Calculated properties

HfSnPt2S8 (space group C2/m) by LAK (remark: doubtful: it includes the strain energy of another functional's geometry) → energy relative to the C2/m order with 67% unlike pairs 0.069 meV/atom
AuAg$_2$RbS$_2$ (space group #12), C2/m order with 33% unlike pairs by r2SCAN-L (remark: doubtful: it includes the strain energy of another functional's geometry) → energy relative to the C2/m order with 67% unlike pairs 7.436 meV/atom
Ga$_2$AlZn$_3$Hf (space group #12), C2/m order with 33% unlike pairs by r2SCAN+SOC (remark: doubtful: it includes the strain energy of another functional's geometry) → energy relative to the C2/m order with 67% unlike pairs 3.333 meV/atom
Hg$_2$ZnCd$_3$O$_6$ (space group #12), C2/m order with 33% unlike pairs by r2SCANh (remark: doubtful: it includes the strain energy of another functional's geometry) → energy relative to the C2/m order with 67% unlike pairs -15.67 meV/atom